Simulation summary

Calculations on neutral Co on the Pd site in PdCoZr₄ [P4/mcc, No. 124] (supercell of 24 atoms) with HSE yield an electronic density of states near the Fermi level (within about 0.4 eV) of 0.867 states/eV per atom.

Calculations on a substitutional Lu impurity at the Y site (site 2 of 2) in Y₄SrSe₅ [R3̄m, No. 166] (doped with 25% lutetium) with GGA-PBEsol yield an electronic density of states near the Fermi level (within about 0.4 eV) of 0.403 states/eV per atom.

With AM05, we obtain for a neutral Mo vacancy in V2MoB6 [P6/mmm] (54-atom cell) an electronic density of states near the Fermi level (within about 0.4 eV) of 0.415 states/eV per atom.

With PBEsol+SOC, we obtain for a substitutional Cd impurity at the Ag site in phi-In₂Ag (doped with 12.5% cadmium) an electronic density of states near the Fermi level (within about 0.4 eV) of 0.381 states/eV per atom.

Calculations on a substitutional K impurity at the Sr site in SnGa₄Pt₃Sr₂ [P4̄m2, No. 115] (1 of 8 replaced) with r²SCAN yield an electronic density of states near the Fermi level (within about 0.4 eV) of 0.437 states/eV per atom.

Calculations on a substitutional Ga impurity at the Mg site in VMg₂O₄ [Fd3̄m, No. 227] (1 of 8 replaced) with GGA-PBEsol yield an electronic density of states near the Fermi level (within about 0.4 eV) of 0.358 states/eV per atom, a spin polarisation near the Fermi level of 99.86 %, a M_tot per cell of 5 μB and a largest local spin magnetic moment μ_spin of 1.062 μB.

Calculations on a neutral Ru vacancy defect in RuMoNb₂ [P4/mmm, No. 123] (supercell of 32 atoms) with HSE yield an electronic density of states near the Fermi level (within about 0.4 eV) of 0.344 states/eV per atom.

With AM05, we obtain for a sheet of TaSnSSe3 an electronic density of states near the Fermi level (within about 0.4 eV) of 0.331 states/eV per atom.

Calculations on a substitutional Co impurity at the Mn site in Al₃MnLa [R3̄m, No. 166] (1 of 7 replaced) with SCAN+rVV10 yield an electronic density of states near the Fermi level (within about 0.4 eV) of 0.338 states/eV per atom.

With r²SCAN-L, we obtain for Cu substituting for Rh in TiRh3 [Pm-3m] (1 in 24) an electronic density of states near the Fermi level (within about 0.4 eV) of 0.872 states/eV per atom.

Calculations on Sc substituting for Ti in Ti4Ir7Si6 [Im-3m] (1 in 8) with HSE yield an electronic density of states near the Fermi level (within about 0.4 eV) of 0.273 states/eV per atom.

Calculations on a neutral Sr-on-Mg antisite in Sr2MgIn7 [P-4m2] (40-atom cell) with GGA-PBEsol yield an electronic density of states near the Fermi level (within about 0.4 eV) of 0.343 states/eV per atom.

Calculations on a substitutional Sn impurity at the As site (next to 2 Hf and 4 La) in HfLa₄As₅ [I4, No. 79] (1 of 15 replaced) with GGA-PBEsol yield an electronic density of states near the Fermi level (within about 0.4 eV) of 0.256 states/eV per atom.

Calculations on a neutral native Nb interstitial in NbAlCN [P3m1, No. 156] (supercell of 36 atoms) with N12 yield an electronic density of states near the Fermi level (within about 0.4 eV) of 0.269 states/eV per atom.

With r²SCAN, we obtain for SrAuAs [P-6m2] an electronic density of states near the Fermi level (within about 0.4 eV) of 0.193 states/eV per atom.

With rVV10, we obtain for WNbS₃Se [P3m1, No. 156] an electronic density of states near the Fermi level (within about 0.4 eV) of 0.402 states/eV per atom.